Simulation summary

AlZn3Sc2 (P63/mmc), (10-10) facet, t_film = 13.6 Å by DFT-HSE06 => theoretical energy gap 0.00 eV
SnGeO4 (Pmmm), (100) facet, t_film = 7.6 Å by DFT (LDA) => E_vac − E_CBM 6.39 eV
CoRuZrSc (F-43m), Pd_Co defect, site fraction 1/8 by DFT-r2SCAN (remark: doubtful: the cells may be in different spin or electronic states, so their differences needn't come from the stated change) => ΔE_sub -2.35 eV
LaCu6Si2 (P4/mmm), Sb substituting for Si, 25% Sb by DFT-PBEsol => density of electronic states g(E) within roughly 0.4 eV on either side of the Fermi level 0.365 states/eV per atom
FeGa3 (P42/mnm), Hf substituting for Fe, 1 in 8 by DFT-HSE06 => theoretical widest DOS gap near the Fermi level EF 0.531 eV, theoretical electronic gap between occupied and empty levels 0.531 eV
tetragonal CuSrO2 by DFT (LDA) => density of electronic states g(E) within roughly 0.4 eV on either side of the Fermi level 0.231 states/eV per atom
Sc4S3 (Cmmm) by DFT-PBEsol => density of electronic states g(E) within roughly 0.4 eV on either side of the Fermi level 0.517 states/eV per atom
RhV4 (C2/m), (010) facet, t_film = 8.3 Å by optB88-vdW => density of electronic states g(E) within roughly 0.2 eV on either side of the Fermi level 1.234 states/eV per atom
Ge5Si5C2 (P1), neutral Li_i defect, cell size N_atoms = 48 by GFN1-xTB (tight binding) => density of electronic states g(E) within roughly 0.4 eV on either side of the Fermi level 0.159 states/eV per atom
Ba2Ir3O9 (I23), Sr substituting for Ba, 1 in 4 by DFT-r2SCAN => density of electronic states g(E) within roughly 0.4 eV on either side of the Fermi level 0.529 states/eV per atom
Al3Rh (P63/mmc), Ga_Al defect (3-fold site), site fraction 1/24 by DFT-HSE06 => ΔE_sub 0.40 eV
Mg9In2Al (P4/mmm), neutral Mg-on-In antisite, 48-atom cell by DFT-r2SCAN => mean outward relaxation of the nearest neighbours around the defect 0.012 Å, max. displacement of host atoms 0.016 Å